5-cation-layer free-standing (111) slab of cubic P-43m HfO2, after replacement of 2 O with 2 NH per 44 Å² on each of the two surfaces; r2SCAN+rVV10 (remark: not checked against measurements; the film left that phase as it relaxed, and what it became depends on the search); excess energy normalised to surface area, averaged over both sides, taking the crystal and free NH3 and H2O at 0 K as zero 2.123 J m-2; ΔE vs. bulk m-phase (P21/c) and free NH3 and H2O at 0 K 740.6 meV per cation
unsupported 8-cation-layer (011) slab cleaved from ferroelectric o-Hf0.5Zr0.5O2 (Pca21), alternating hafnium and zirconium planes, polar direction c, 1 by 2 cell of area 75 Å² in which the positive face gains 1 OH⁻ and the negative face gains 1 H⁺; PBEsol on r2SCAN+rVV10 geometries (remark: not checked against measurements; includes the effect of the field from its faces' net charge); surface excess energy per unit area relative to the parent crystal and gaseous H2O at 0 K, averaged over both sides 1.346 J m-2; E − E_ref (ref.: bulk monoclinic P21/c with isolated H2O at 0 K) 449.0 meV per cation
a free-standing (111) film of 5 cation layers cut from polar orthorhombic (Pca21) ZrO2, polar axis c, with 3 NH3 taken up on each face per 46 Å² cell; LDA on r2SCAN+rVV10 geometries (remark: not checked against measurements; includes the effect of the field from its faces' net charge); surface excess energy per unit area relative to the parent crystal and gaseous NH3 at 0 K, averaged over both sides 0.149 J m-2; E − E_ref (ref.: bulk monoclinic P21/c with isolated NH3 at 0 K) 82.7 meV per cation; total-energy change on adsorption per NH3 added to the pristine slab (negative if stabilizing) -1.318 eV